{"formula": "YPdZn", "sg": "P-62m", "xc": "DFT (r2SCAN)", "electron phonon coupling lambda": 0.68, "three lowest branches share of lambda [%]": 28, "superconducting temperature [K]": 2.6, "superconducting temperature anisotropic [K]": 2.8, "superconducting temperature by McMillan's formula [K]": 2.9, "superconducting temperature by Allen and Dynes formula [K]": 3.0}
{"formula": "Ca2MgBi2", "sg": "Cmc21", "case": "electron carriers", "xc": "r2SCAN with spin–orbit coupling", "remark": "The undoped crystal's own electrons and holes change the coefficient by 10 μV/K or more up to 10¹⁸ per cm³ at 300 K, up to 10¹⁹ at 600 K and up to 10¹⁹ at 900 K, and the second set's often at heavier doping and lower temperature too. Those values hang on the gap, and on giving electrons and holes the same relaxation time. r2SCAN usually makes a gap too narrow. HSE06 gives these bands a gap of 0.20 eV", "Seebeck coefficient at 300 K (doping 1e+18 per cm³) [μV/K]": -314, "Seebeck coefficient at 300 K (doping 1e+19 per cm³) [μV/K]": -201, "Seebeck coefficient at 300 K (doping 1e+20 per cm³) [μV/K]": -63}
{"formula": "NiRhAsO6", "sg": "P-31c", "xc": "r2SCAN+U", "rms displacement along one axis at 298 K (Ni) [Å]": 0.067, "rms displacement along one axis at 298 K (Rh) [Å]": 0.053, "rms displacement along one axis at 298 K (As) [Å]": 0.059, "rms displacement along one axis at 298 K (O) [Å]": 0.069}
{"formula": "ZrRhIn5", "sg": "P4/mmm", "xc": "DFT (r2SCAN)", "resistivity at 300 K (a) [μΩ cm]": 17, "resistivity at 300 K (c) [μΩ cm]": 34}